DFT results

crystal, system, theory, remark, reaction energy (each species adsorbed separately) [eV]
conversion of the SiH2OC(CH3)(CHC(CH3)(O)) adsorbate to acetylacetonate and SiH2 adspecies at the Si-terminated (011) face of PtSi (Miller indices for a unit cell with b < a < c), acac: acetylacetonate, optB88-vdW//rev-vdW-DF2, not checked against measurements, 0.50